Simulation summary

Compound	Space group	System	Method	Calculated energy gap [eV]
Pb$_6$SSe$_5$	C2/m	under biaxial strain of +1% in the (100) plane, other dimensions fixed	hybrid DFT (HSE06)	0.8
In$_2$Te$_5$(I)	-	-	HSE06+D3(BJ)	1.2